DFT results

[r2SCAN+rVV10 with the gap of HSE06, with independent particles] Zn4In15GaO4N16 (P1): film extinction coefficient at 193 nm = 1.20
[HSE06] HgCd(CO3)2 (R-3): calculated band gap = 3.35 eV
[r2SCAN+rVV10] zinc orthosilicate-III: D_calc = 4.33 g/cm3, formation energy ΔEcp relative to the most competing phases = 14 meV atom⁻¹, energy of cohesion = 5.07 eV per atom; vs measured: Zn2SiO4 (willemite, R-3): density 4.04 g/cm³ (specific gravity of natural mineral)
[HSE06] TlPbCuSiO4 (Pc): maximum directional lattice thermal conductivity κ_lat at room temperature (BTE with HSE06 force constants) = 0.57 W/(m·K)
[r2SCAN] HfTaSi (Ima2): E_f = -0.69 eV per atom
[Boltzmann equation in r2SCAN] ZnBe26O27 (F-43m), temperature: 300: r2SCAN BTE lattice thermal conductivity at room temperature, averaged over x, y and z = 84.39 W/(m·K), lattice thermal conductivity along the least conductive direction at room temperature (r2SCAN) = 84.4 W/(m·K), lattice thermal conductivity anisotropy ratio κ_max/κ_min at room temperature (BTE, r2SCAN) = 1.00, mean relative phonon linewidth at room temperature (BTE, r2SCAN) = 0.23 %
[vdW-DF-cx] ScAsS3 (R-3): E_f = -1.00 eV per atom
[r2SCAN+U] UWO6 (R-3): ε(0) = 153.3
[r2SCAN] ScMgAu2 (Fm-3m): D_calc = 10.49 g/cm3, formation energy ΔEcp relative to the most competing phases = -19 meV atom⁻¹, energy of cohesion = 3.91 eV per atom, N(EF) = 0.47 per eV per atom
[HSE06] MgGeTeO6 (P42nm), temperature: 300: maximum directional lattice thermal conductivity κ_lat at room temperature (BTE with HSE06 force constants) = 27.07 W/(m·K), direction-averaged LTC in the isotopically pure limit at room temperature (phonon BTE at the HSE06 level) = 24.52 W/(m·K), τ_4ph⁻¹/τ_tot⁻¹ for heat-carrying phonons at room temperature (HSE06, Boltzmann equation) = 2.2 %, MFP below which phonons contribute 50% of κ_lat at room temperature (HSE06, BTE) = 94.0 nm, BTE-calculated a-axis lattice thermal conductivity κL at room temperature at the HSE06 level = 22.06 W/(m·K), lattice thermal conductivity along the b axis at room temperature from the Boltzmann transport equation with HSE06 = 22.06 W/(m·K)
[r2SCAN] CaLu2O4 (Fd-3m): bulk modulus = 130 GPa
[r2SCAN] (100)-oriented SrCaMn2Bi2H2 surface (P4mm): surface energy γ = 0.82 J/m^2
[r2SCAN] (021)-oriented TlCuTiS3 surface (Cmcm): surface energy γ = 0.33 J/m^2
[r2SCAN+rVV10] BiGaSe2 (R-3m): bulk modulus = 64 GPa
[HSE06] BeSiO3 (Ibam): calculated band gap = 7.55 eV
[Meep, on r2SCAN+U with the gap of HSE06] Cu7Co6ScO14 (R-3): polarization extinction ratio (PER) of the wire grid at 248 nm = 46.7 dB, transmission of the wire grid at 248 nm = 40 %
[r2SCAN+rVV10] KSbTe2 (R-3m): bulk modulus = 31 GPa
[r2SCAN] TaGeAs (C2/m): E_f = -0.29 eV per atom
[HSE06] Gd3Au5O12 (P-1): calculated band gap = 3.07 eV
[HSE06] MgS2 (Pa-3), temperature: 300: maximum directional lattice thermal conductivity κ_lat at room temperature (BTE with HSE06 force constants) = 10.91 W/(m·K), direction-averaged LTC in the isotopically pure limit at room temperature (phonon BTE at the HSE06 level) = 11.18 W/(m·K), τ_4ph⁻¹/τ_tot⁻¹ for heat-carrying phonons at room temperature (HSE06, Boltzmann equation) = 7.4 %, MFP below which phonons contribute 50% of κ_lat at room temperature (HSE06, BTE) = 31.8 nm, BTE-calculated a-axis lattice thermal conductivity κL at room temperature at the HSE06 level = 10.91 W/(m·K), lattice thermal conductivity along the b axis at room temperature from the Boltzmann transport equation with HSE06 = 10.91 W/(m·K)
[r2SCAN] Pd4Au3In (I4/mmm): E_f = -0.30 eV per atom
[r2SCAN] Mn3Pt (P63/mmc): solar absorptance of a flat surface = 44 %, luminous transmittance in daylight (10 nm film) = 20 %, plasmonic figure of merit −ε′/ε″ at 633 nm = 0.00, reflectance at 633 nm = 54 %
[revTPSS] PaNbO5 (Pnma): net spin moment = 0.00 μ_B/atom
[HSE06+D3] RaCd2Sb2 (Pnma): E_f = -0.60 eV per atom
[r2SCAN] kesterite Ag2ZnGeSe4: E_f = -0.40 eV per atom
[r2SCAN] NaAlO2 (sodium aluminum dioxide) (P63/mmc): calculated band gap = 5.65 eV
[r2SCAN] PbTa2O6 (lead metatantalate) (Pnma), (101) slab: surface energy γ = 0.71 J/m^2
[linear response in r2SCAN] CaYAl6 (P4/mmm): r2SCAN electron-phonon coupling strength = 0.35
[r2SCAN+rVV10] TaSi2P4 (R3m): bulk modulus = 53 GPa
[HSE06 with spin-orbit coupling where it matters, over all directions] LaZnSbO (P4/nmm), carriers: both: electron band mass = 0.19 m_0
[r2SCAN+rVV10] (11-21)-oriented TiOsP surface (P-62m): surface energy γ = 1.99 J/m^2
[G0W0@r2SCAN] Sc2Ti (P6/mmm): hot-electron lifetime at 2 eV (G0W0) = 3.0 fs, electron inelastic mean free path λ at 2 eV in the G0W0 approximation = 0.6 nm, electron inelastic mean free path λ at 5 eV in the G0W0 approximation = 0.3 nm, G0W0 hole lifetime at 2 eV = 1.4 fs, G0W0 hole inelastic mean free path at 2 eV = 0.5 nm